formula, space group, system, method, remark, formation energy [eV]
C4CaO4, "I41/amd, No. 141", "neutral C vacancy (2-fold site), vs. pure elements, 36 atoms/cell", r²SCAN+D3(BJ), -, 1.34
C2Co6GaMg, "Fm-3m, No. 225", "neutral Co-on-Mg antisite defect, vs. pure elements, 40 atoms/cell", PET-OMat-S (machine-learned potential), -, 1.36
MnFe3Ni4, P2/m, "neutral Ni vacancy (next to 4 Fe, 4 Mn and 4 Ni), 32-atom cell, from the pure elements", DFT-r2SCAN, -, 1.79
Ni9YZr2, "P4/mmm, No. 123", "neutral Y vacancy, vs. pure elements, 48 atoms/cell", DFT-PBEsol, -, 3.96
Zr5N2, P-1, "neutral O interstitial, 28-atom cell, N-rich", MACE-MPA-0 (machine-learned potential), -, -5.25
Ag2Pd5Zr, "I4/mmm, No. 139", "neutral Pd-on-Ag antisite defect, vs. pure elements, 32 atoms/cell", DFT-PBEsol, -, -0.11
B4HfIr3, "P63/m, No. 176", "neutral Ir-on-Hf antisite defect, vs. pure elements, 32 atoms/cell", SevenNet-l3i5 (machine-learned potential), -, 4.66
CN5Ta2W4, "P3m1, No. 156", "neutral W vacancy (site 1 of 4), vs. pure elements, 48 atoms/cell", DFT-r2SCAN, -, 0.93
MgO7Zn6, "Imm2, No. 44", "neutral Zn vacancy (site 1 of 3), vs. pure elements, 28 atoms/cell", DFT-PBEsol, -, 5.73
Hf2Mg3N6Ta, "C2/m, No. 12", "neutral Mg-on-Hf antisite defect, vs. pure elements, 36 atoms/cell", MS1, doubtful: it includes the strain energy of another functional's geometry, 1.10
Al3N6Sc2Y, "P-3m1, No. 164", "neutral Al-on-Y antisite defect, vs. pure elements, 48 atoms/cell", DFT-HSE06, doubtful: it includes the strain energy of another functional's geometry, 1.03
Al3Fe4Ta, "P4/mmm, No. 123", "neutral Ta-on-Al antisite defect (next to 5 Al, 8 Fe and 1 Ta), vs. pure elements, 32 atoms/cell", DFT-r2SCAN, "doubtful: the cells may be in different spin or electronic states, so their differences needn't come from the stated change", -0.41